Calculated properties

Calculations on B₈Ca₃MgO₁₆ [P2₁] with r2SCAN, of the electrons alone, at long wavelengths yield a refractive index of 1.658 and a birefringence of 0.080.

With HSE06, on the structure from r2SCAN, of the electrons alone, at long wavelengths, we obtain for Gd₃LiO₁₆SiW₃ [P4̄] a refractive index of 1.946 and a birefringence of 0.061.

Calculations on Hg₈O₂₄Ti₇Zr [R3] with r2SCANh, of the electrons alone, at long wavelengths yield a refractive index of 2.516 and a birefringence of 0.038.

Calculations on CuO₆Ta₂ [C2/m] with HSE06, on the structure from r2SCAN+U, of the electrons alone, at long wavelengths yield a refractive index of 2.136 and a birefringence of 0.327.

Calculations on ordered Hf₀.₃Ti₀.₇O₂ [P2₁/c] with HSE06, of the electrons alone, at long wavelengths yield a refractive index of 2.300 and a birefringence of 0.178.

With r2SCANh, of the electrons alone, at long wavelengths, we obtain for Lu₂O₁₂W₃ [Ia3̄d] a refractive index of 1.673 and a birefringence of 0.000.

With PBEsol, of the electrons alone, at long wavelengths, we obtain for LiGaTi2O6 [C2/m] a refractive index of 2.246 and a birefringence of 0.328.

Calculations on BiITe₄ [P3m1] with r2SCAN, of the electrons alone, at long wavelengths yield a refractive index of 4.086 and a birefringence of 1.659.

Calculations on Bi₂O₉Ti₃ [P2₁/m] with r2SCANh, of the electrons alone, at long wavelengths yield a refractive index of 2.488 and a birefringence of 0.072.

With HSE06, on the structure from r2SCAN+U, of the electrons alone, at long wavelengths, we obtain for Fe₂O₄Sr [Pnma] a refractive index of 2.256 and a birefringence of 0.083.

In the lab, MoO3 (Pnma) shows a refractive index of 2.3. Calculations on MoO3 [Pbcn] with HSE06, of the electrons alone, at long wavelengths yield a refractive index of 2.149 and a birefringence of 0.412.

With PBEsol+U, of the electrons alone, at long wavelengths, we obtain for KBa7Fe2Ti3Nb3O24 [R3m] a refractive index of 2.503 and a birefringence of 0.000.

With HSE06, on the structure from r2SCAN+U, of the electrons alone, at long wavelengths, we obtain for Fe₄O₉W [P1̄] a refractive index of 2.447 and a birefringence of 0.077.

Calculations on As₆H₄Si₂Zn₃ [I4̄2d] with r2SCANh, of the electrons alone, at long wavelengths yield a refractive index of 2.815 and a birefringence of 0.052.

Calculations on O₉Rb₄Re₂ [P1] with r2SCAN, of the electrons alone, at long wavelengths yield a refractive index of 1.609 and a birefringence of 0.035.

Calculations on Mo₃O₁₄V₂ [P1] with r2SCAN+U, of the electrons alone, at long wavelengths yield a refractive index of 2.328 and a birefringence of 0.531.

Calculations on La5Y2Ga7O21 [R3] with r2SCAN, of the electrons alone, at long wavelengths yield a refractive index of 2.126 and a birefringence of 0.059.

With HSE06, on the structure from r2SCAN+U, of the electrons alone, at long wavelengths, we obtain for MnO₄V [C2/m] a refractive index of 2.243 and a birefringence of 0.334.

Calculations on monoclinic CuNb₂O₆ [P2₁/c] with HSE06, on the structure from r2SCAN+U, of the electrons alone, at long wavelengths yield a refractive index of 2.230 and a birefringence of 0.169.